HSE06 predicts that a rhenium atom occupying a silicon lattice site in 4H-silicon carbide (4H polytype, charge +1, spin 1, on the quasi-cubic site of Si, about C3v symmetry, nucleus: C with 4 Si at 1.88 Å, 4.82 Å from the atom with the most spin, mean of 3 alike) has a smallest-magnitude principal value of the ¹³C hyperfine tensor of 1.07 MHz, an intermediate-magnitude principal value of the ¹³C hyperfine tensor of 1.08 MHz, an A(¹³C) principal value (largest in magnitude) of 2.28 MHz and a core-polarization contribution to the ¹³C isotropic hyperfine coupling constant of -0.23 MHz.

RPBE gives V$_{2}$AlC (vanadium aluminum carbide) in P6$_{3}$/mmc, No. 194 (MAX structure, stretched along [0001] with every other stress component held at zero) a σ$_{true}$ (tension, ε = 15%) of 28.0 GPa, a σ$_{true}$ (tension, ε = 17.5%) of 29.4 GPa, a σ$_{true}$ (tension, ε = 20%) of 29.8 GPa, a σ$_{true}$ (tension, ε = 22.5%) of 29.2 GPa and a σ$_{true}$ (tension, ε = 25%) of 28.1 GPa.

r²SCAN on r²SCAN+rVV10 geometries predicts that a vacuum-separated HfO$_{2}$ (010) slab containing 6 cation planes and constructed from the antipolar orthorhombic structure (space group Pbca) (2 adsorbed HF per face per 50 Å² surface unit cell, indices based on a 10.0 × 5.2 × 5.0 Å unit cell) (remark: not checked against measurements) has a surface formation energy (mean of both faces, relative to the crystal and free HF at 0 K) of 0.14 J m-2, a relative energy (references: bulk monoclinic P21/c and free HF, 0 K) of 80.7 meV per cation and a polymorph energy of the bulk from which the slab was cut, measured from the monoclinic (P21/c) bulk of 44.1 meV per cation.

RPBE + transition-state theory with a kT/h prefactor gives a Si dangling bond (backed by two Si and one O) near the interface of SiO2 on Si(001) under 1.5% biaxial compression (0.7 Å into the Si from interface 2, total charge 0, reaction: Si• + H2 → Si-H + H) (remark: one path at one site in one model; the released atom ends up bonded, not free; the same calculation in HSE06 missed its lab check) a log10 of the forward rate constant (s⁻¹) from the ZPE-corrected barrier at 125 °C of 10.5, a log10 of the forward rate constant (s⁻¹) from the ZPE-corrected barrier at 400 °C of 11.7, a zero-point-corrected log10 of the reverse reaction rate in s⁻¹ at 125 °C of 10.3 and a zero-point-corrected log10 of the reverse reaction rate in s⁻¹ at 400 °C of 11.6.

r²SCAN+rVV10 gives EtOH adsorbed on fluorinated α-Al2O3(1-102), with 8.2 terminal F and 8.2 bridging F per nm² (molecularly adsorbed at 0.82 per nm²) (remark: the surface is metastable, as it has a lower form; a bond of the surface opens) a shortest bond from adsorbate O to surface Al of 1.83 Å, a shortest hydrogen bond donated by the adsorbate's O-H group, H···F distance of 1.59 Å, a largest change in carbon-oxygen bond length on adsorption of 0.063 Å, a largest change in oxygen-hydrogen bond length on adsorption of 0.030 Å and a largest change in carbon-hydrogen bond length on adsorption of -0.011 Å.

PBEsol predicts that antipolar orthorhombic (Pbca) Hf0.5Zr0.5O2 with N on 3.12% of the anion sites and compensating vacancies on 1.56% of the O sites (clamped to the polar phase's (001) plane at -2% biaxial strain, in its own lowest orientation, one quasi-random Hf16Zr16O61N2 cell) (remark: not checked against measurements) has an energy relative to the polar orthorhombic Pca2_1 film of -41.6 meV per formula unit.

HSE06 gives C on N's site next to Mg on Al's site in wurtzite AlN in P63mc (charge +1, spin 1/2, about C1 symmetry, nucleus: Al with 3 N at 1.86 to 1.88 Å and 1 C at 1.93 Å, 1.93 Å from the atom with the most spin) (remark: this charge is never the stable one; the isotropic part lacks core polarization) an a$_{iso}$(²⁷Al) of -25.1 MHz and an axial part b of the aluminum-27 hyperfine interaction (A∥ = A$_{iso}$ + 2b) of -0.46 MHz.

rev-vdW-DF2 gives Al(CH3)2 adsorbed on Al-terminated θ-CuAl2(001) precovered with 1.1 iPr-amd per nm² (1.83 nm² cell, iPr-amd: N,N'-diisopropylacetamidinate) a q$_{ads}$ (Bader) of 0.23 e, an adsorbate-induced work function change of 0.10 eV and a highest harmonic wavenumber of the adsorbate of 2997 1/cm.

ωB97X-D3(BJ) predicts that gaseous MoCl5(OSiMe3)⁻ (doublet, anion of: pentachloro(trimethylsiloxo)molybdenum) has a max. Hirshfeld spin on any one Cl atom of 0.06 and a trimethylsiloxo-ligand Hirshfeld spin population of -0.02.

r²SCAN-D4//ωB97X-D3(BJ) gives the gas-phase silylation WH2Cp2 + SiHCl3 → WH(SiCl3)Cp2 + H2 (remark: not checked against measurements) an enthalpy change of the reaction at 298 K of -61.5 kJ mol⁻¹.

r²SCAN+rVV10 gives the reaction H2Se(g) → SeH* + H* (dissociative adsorption; SeH goes to the Ga atom and H to the Sb atom) at two bonded surface atoms (bare Ga and bare Sb) on clean GaSb(110) (1.58 nm² cell) a Bader atomic charge Q(Sb) of the reacting atom in the transition-state structure of -0.23 e, a Bader atomic charge Q(Ga) of the reacting atom in the transition-state structure of 0.48 e, a Bader atomic charge Q(Se) of the reacting atom in the transition-state structure of -0.20 e and a Bader atomic charge Q(H) of the reacting atom in the transition-state structure of -0.05 e.

ωB97X-D3(BJ) predicts that gas-phase ligand exchange between Ti(CH$_{3}$)Cl$_{3}$ and Zn(C$_{2}$H$_{5}$)$_{2}$ to form Ti(C$_{2}$H$_{5}$)Cl$_{3}$ and Zn(C$_{2}$H$_{5}$)(CH$_{3}$) has a length of the newly formed Ti–C bond in the first product of 2.01 Å, a Mayer bond order between the newly bonded Ti and C atoms in the first product of 1.14, a q$_{Hirshfeld}$(Ti) in product 1 of 0.44 e, a length of the newly formed Zn–C bond in the second product of 1.94 Å, a second-product Mayer bond order for the newly created Zn–C bond of 1.01 and a Hirshfeld charge on Zn in the second product of 0.48 e.

ωB97X-D3(BJ) predicts that the gas-phase oxidative addition Ir(EtCp)(CO) + Si2H6 → Ir(EtCp)(SiH3)2(CO) has a first reactant's Hirshfeld charge on iridium of 0.02 e, a Si-Si bond length (reacting bond, second reactant) of 2.33 Å, a Mayer bond order of the reacting Si–Si bond in the second reactant of 0.95 and a Hirshfeld partial charge on Si at the reaction site of the second reactant of 0.2 e.

optB88-vdW//rev-vdW-DF2 predicts that Ru(hfac)2(CO)2 adsorbed on Ru(0001) precovered with 5.0 O per nm² (1.59 nm² cell, hfac: hexafluoroacetylacetonate) (remark: the same calculation in rev-vdW-DF2 missed its lab check on clean surfaces) has an adsorption energy E$_{ads}$ (negative = bound) of -2.35 eV and a coverage-induced change in adsorption energy from the clean surface (positive if weaker) of 1.13 eV.

HSE06 on r²SCAN+rVV10 geometries predicts that polar Pca2₁ Hf$_{0.5}$Zr$_{0.5}$O$_{2}$ containing Er on 6.25% of cation sites together with compensating O-site vacancies on 1.56% of O sites ((001)-oriented film at +2% epitaxial strain, biaxial, one Hf$_{15}$Zr$_{15}$Er$_{2}$O$_{63}$ special quasirandom structure, uniform switching through the t-phase) (remark: not checked against measurements; the path passes a structure below both polar states; the tetragonal structure is no minimum here, so the path may pass by others) has an energy barrier for polarization reversal of 39.6 meV per formula unit.

rev-vdW-DF2 predicts that the band of the Si-N stretch of NH bonded to Hf and Si (one mode per cell) at the reacting site after the step N-H* + Hf(NEtMe)4 → N-Hf(NEtMe)3* + HNEtMe on low-cristobalite SiO$_{2}$(101) (NH$_{2}$ coverage: 4.9 nm⁻²) (1.6 nm² per periodic cell) (remark: such values missed their lab check in r2SCAN+rVV10; one of several forms of this termination; the product may have lower forms) has an ω$_{harm}$ of 912 1/cm.

PBEsol ΔSCF on r²SCAN+rVV10 geometries predicts that a Cl atom (in AlCl2; bonded to Al, and to 3 Co of the surface) of the adsorbed product of the step AlCl3 → AlCl2* + Cl* on clean Co(0001) (adsorbate coverage of 1.19 per nm²) (remark: its lab check passed, but had no case like this; the product may have lower forms) has a Cl 2p3/2 binding energy (referenced to the Fermi level, calibrated to one measured line) of 199.01 eV.

r²SCAN+rVV10//rev-vdW-DF2 gives the reaction Si2Cl6* → 2 SiCl3* on Si-terminated CoSi2(111) precovered with 5.4 Co per nm² (1.12 nm² cell) (remark: the same calculation in rev-vdW-DF2 missed its lab check on clean surfaces' barriers; may include the slab's own magnetism; the path may rise further; only an estimate, as no saddle converged) a transition-state energy relative to the adsorbed reactant of 0.08 eV and a transition-state level on the energy profile, with the gas-phase reactant as zero of -1.02 eV.

DD-RSH-CAM predicts that gold at an interstitial site in CaF$_{2}$ (calcium fluoride) in Fm-3m, No. 225 (remark: the guest may have taken a host atom's site) has a r$_{min}$(Au–F), charge state q = +3 of 1.87 Å, a r$_{min}$(Au–F), charge state q = +2 of 2.04 Å and a r$_{min}$(Au–Ca), charge state q = -1 of 2.59 Å.

r²SCAN+rVV10//rev-vdW-DF2 gives solid Ce(C13H28N3)3 (C13H28N3 has SMILES CC(C)N=C([N-]C(C)C)N(C(C)C)C(C)C) (P21/c phase, molecular solid, 4 formula units in each primitive cell) (remark: the same calculation in rev-vdW-DF2 missed its lab check on differences between like compounds) a sublimation energy excluding zero-point and thermal contributions of 191.4 kJ mol⁻¹ and a molar enthalpy of sublimation at T = 298 K, taken as the electronic sublimation energy minus 2RT of 186.4 kJ mol⁻¹.

HSE06 predicts that H_i point defect near the interface of a-ZrO$_{2}$ on a-Al$_{2}$O$_{3}$ (4.7 Å from interface 2 in a-Al$_{2}$O$_{3}$, bonded to 1 O for q = +1 and to 2 Al for q = -1) (remark: one site in one model; a metastable level; this method missed its lab check; includes rebonding) has an optical (vertical) transition level ε$_{opt}$(0→-1) with respect to the valence band maximum of amorphous ZrO$_{2}$ of 5.22 eV, an E$_{rel}$ (q: 0 → -1, after the vertical transition) of 2.99 eV, an optical (vertical) transition level ε$_{opt}$(-1→0) with respect to the valence band maximum of amorphous ZrO$_{2}$ of 0.26 eV, an E$_{rel}$ (q: -1 → 0, after the vertical transition) of 1.96 eV and a mass-weighted distortion ΔQ (0/-1) of 6.6 amu^½ Å.

optB88-vdW//rev-vdW-DF2 gives RuCl4 adsorbed on the C2H5-precovered Al-terminated RuAl(100) surface (4.7 C2H5/nm²) (1.07 nm² of surface per periodic cell) (remark: the same calculation in rev-vdW-DF2 missed its lab check on clean surfaces; the layer rearranges into a higher form than its reference, and a lower one may exist) an adsorption energy E$_{ads}$ (negative = bound) of -4.36 eV and a coverage-induced change in adsorption energy from the clean surface (positive if weaker) of 2.58 eV.

HSE06 at r²SCAN's lattice predicts that a complex of a silicon atom occupying a gallium lattice site and a silicon atom occupying a gallium lattice site in 3C-gallium phosphide (charge 0, Cs symmetry, local vibrational mode: the 2nd highest of 6) (remark: the structure may be metastable in r2SCAN) has a vibrational wavenumber in the harmonic approximation using a cell with 64 sites and a single k point of 493 1/cm.

r²SCAN on r²SCAN+rVV10 geometries predicts that reacted SiMe3Cl (split into C3H9Si (on O) and Cl (on Ti)) on pristine (110) facet of rutile-type TiO$_{2}$ (adsorbate coverage of 0.87 per nm²) (remark: other products may be lower) has an adsorbate-induced vacuum level shift relative to the adsorbate-free surface of -0.39 eV.